Calculations on I-43d Bi4Si3O12(110) on F-43m InP(110) with r2SCAN+rVV10 with HSE06 band edges yield a valence-band edge of Bi₄Si₃O₁₂ above that of InP of -1.51 eV and a conduction-band edge of Bi₄Si₃O₁₂ above that of InP of 1.95 eV.
Calculations on the tetragonal ZnGeAs₂(110)/cubic Si(110) heterojunction with r2SCAN+rVV10 with HSE06 band edges yield a valence-band edge of ZnGeAs₂ above that of Si of 0.227 eV and a conduction-band edge of ZnGeAs₂ above that of Si of 0.132 eV.
Calculations on the orthorhombic ScAlN₂(100) [wurtzite (11-20)]/monoclinic ScAl₃N₄(010) [wurtzite (11-20)] heterojunction with r2SCAN+rVV10 with HSE06 band edges yield a valence-band edge of ScAlN₂ above that of ScAl₃N₄ of 0.244 eV and a conduction-band edge of ScAlN₂ above that of ScAl₃N₄ of -0.586 eV.
With r2SCAN+rVV10 with HSE06 band edges, we obtain for F-43m CdSe(110) on I-42d AgAlTe2(110) a valence-band edge of CdSe above that of AgAlTe₂ of -0.671 eV and a conduction-band edge of CdSe above that of AgAlTe₂ of -1.24 eV.
With r2SCAN+rVV10 with HSE06 band edges, we obtain for F-43m CdSe(110) on Ia-3 Dy2O3(110) (remark: 4f levels left out) a valence-band edge of CdSe above that of Dy₂O₃ of 1.10 eV and a conduction-band edge of CdSe above that of Dy₂O₃ of -3.00 eV.
Calculations on the rock-salt LiH(100)/rhombohedral LiCoO₂(10-14) heterojunction with r2SCAN+rVV10 with HSE06 band edges yield a valence-band edge of LiH above that of LiCoO₂ of -0.0608 eV and a conduction-band edge of LiH above that of LiCoO₂ of -0.351 eV.
Calculations on the h-YInO₃(10-10)/chalcopyrite CuInTe₂(001) heterojunction with r2SCAN+rVV10 with HSE06 band edges yield a valence-band edge of YInO₃ above that of CuInTe₂ of -2.63 eV and a conduction-band edge of YInO₃ above that of CuInTe₂ of 0.112 eV.
With r2SCAN+rVV10 with HSE06 band edges, we obtain for the cation-ordered rock-salt Li₃NbO₄(100)/orthorhombic PdSe₂(001) heterojunction a valence-band edge of Li₃NbO₄ above that of PdSe₂ of -2.29 eV and a conduction-band edge of Li₃NbO₄ above that of PdSe₂ of 2.53 eV.
Calculations on Fm-3m K2SiF6(110) on Fm-3m CdF2(110), fit 2 with r2SCAN+rVV10 with HSE06 band edges yield a valence-band edge of K₂SiF₆ above that of CdF₂ of -0.873 eV and a conduction-band edge of K₂SiF₆ above that of CdF₂ of 4.10 eV.
With r2SCAN+rVV10 with HSE06 band edges, we obtain for the zinc-blende ZnTe(110)/orthorhombic GeSe(001) heterojunction a valence-band edge of ZnTe above that of GeSe of -0.441 eV and a conduction-band edge of ZnTe above that of GeSe of 0.261 eV.
With r2SCAN+rVV10 with HSE06 band edges, we obtain for the trigonal MgCl₂(0001)/orthorhombic SrGd₂O₄(100) heterojunction (remark: 4f levels left out) a valence-band edge of MgCl₂ above that of SrGd₂O₄ of -4.03 eV and a conduction-band edge of MgCl₂ above that of SrGd₂O₄ of -2.12 eV.
Calculations on F-43m CuI(110) on R-3m CuInO2(01-12) with r2SCAN+rVV10 with HSE06 band edges yield a valence-band edge of CuI above that of CuInO₂ of 0.576 eV and a conduction-band edge of CuI above that of CuInO₂ of 1.45 eV.